Computed values

Compound, Case, Theory, Remark, Total electron-impact ionization cross section at 8 eV [Å²], Total electron-impact ionization cross section at 10 eV [Å²], Total electron-impact ionization cross section at 12 eV [Å²], Total electron-impact ionization cross section at 15 eV [Å²], Total electron-impact ionization cross section at 20 eV [Å²], Total electron-impact ionization cross section at 30 eV [Å²]
gaseous Mo(NCMe), name: (acetonitrile)molybdenum, binary-encounter-Bethe (BEB) theory on Hartree-Fock orbitals with an ωB97M-V threshold, not checked against measurements; Hartree-Fock's electronic state may differ from DFT's, 0.178, 0.805, 1.74, 3.29, 5.94, 9.38
gaseous MgMe, name: methylmagnesium, binary-encounter-Bethe (BEB) theory on Hartree-Fock orbitals with an ωB97M-V threshold, not checked against measurements, 0.534, 1.26, 2.05, 3.15, 4.77, 6.40
gaseous W(CO)5(NCMe), name: (acetonitrile)pentacarbonyltungsten, binary-encounter-Bethe (BEB) theory on Hartree-Fock orbitals with an ωB97M-V threshold, not checked against measurements; its ionization threshold is unsure; Hartree-Fock's electronic state may differ from DFT's, 0.452, 1.89, 3.15, 4.68, 8.36, 15.8
gaseous BMe2, name: dimethylboron, binary-encounter-Bethe (BEB) theory on Hartree-Fock orbitals with an ωB97M-V threshold, not checked against measurements, 0.149, 0.495, 0.785, 1.31, 3.18, 5.80
gaseous Rh(MeCp)(C4H6), name: (butadiene)(methylcyclopentadienyl)rhodium, binary-encounter-Bethe (BEB) theory on Hartree-Fock orbitals with an ωB97M-V threshold, not checked against measurements; Hartree-Fock's electronic state may differ from DFT's, 0.220, 1.06, 2.34, 5.02, 10.7, 19.4
gaseous Sb(OEt), name: ethoxoantimony, binary-encounter-Bethe (BEB) theory on Hartree-Fock orbitals with an ωB97M-V threshold, not checked against measurements, 0.0429, 0.582, 1.21, 2.45, 4.85, 8.26
gaseous IrCp(PH3), name: (cyclopentadienyl)(phosphine)iridium, binary-encounter-Bethe (BEB) theory on Hartree-Fock orbitals with an ωB97M-V threshold, not checked against measurements; Hartree-Fock's electronic state may differ from DFT's, 0.444, 1.34, 2.81, 5.15, 9.85, 16.4
gaseous CuCp(N2), name: (cyclopentadienyl)(dinitrogen)copper, binary-encounter-Bethe (BEB) theory on Hartree-Fock orbitals with an ωB97M-V threshold, not checked against measurements; Hartree-Fock's electronic state may differ from DFT's, 0.104, 0.927, 1.68, 2.86, 5.33, 9.74